Computed values

* homogeneous gas reaction in which SiH₂I₂ and In(CH₃)₃ swap ligands to yield SiHI₂CH₃ and InH(CH₃)₂: ωB97X-D3(BJ) transition-state entropy at 298 K and 1 bar (relative to the separated reactants, singlet path) -199.2 J/(mol K), zero-point contribution to the transition-state enthalpy (relative to the separated reactants, singlet path) 9.1 kJ/mol